| Crystal | Symmetry | System | Theory | Result |
|---|---|---|---|---|
| CsCl-type NiMn | - | -0.5% biaxial strain in the (001) plane | DFT (PBEsol) | density 7.989 g/cm³; mean distance to the nearest neighbour 2.485 Å; shortest distance from Ni to its first shell of neighbours 2.485 Å; longest distance from Ni to its first shell of neighbours 2.485 Å; strain normal to the (001) plane 0.972 % |
| Mn$_{2}$Pt$_{2}$Ni$_{5}$ | C2/m | - | DFT (PBEsol) | density 12.08 g/cm³; mean distance to the nearest neighbour 2.482 Å; lattice constant a 13.04 Å; lattice constant b 2.654 Å; lattice constant c 6.879 Å; β of the conventional cell 113.7 ° |